- orthorhombic intermetallic VRh2 (No. 71), double counting: fixed, bands: pbesol, kelvin: 600: PBEsol+DMFT at 600 K with a fixed double counting, paramagnetic paramagnet's gap by DMFT 0.0 eV, mass enhancement by DMFT 1.24, electronic heat capacity coefficient γ by DMFT, per formula unit 10.3 mJ/(mol K²), paramagnet's largest lasting local moment along one axis by DMFT 0.26 μB, largest instantaneous local moment along one axis by DMFT 1.87 μB
- triclinic GeSiN2S (No. 2): r2SCAN+rVV10 energy of formation -0.7 eV per atom
- β-FeB: DFT-r2SCAN magnetisation μ0M in r2SCAN 0.00 T
- NiP (Pbca): DFT-r2SCAN energy of formation -0.5 eV per atom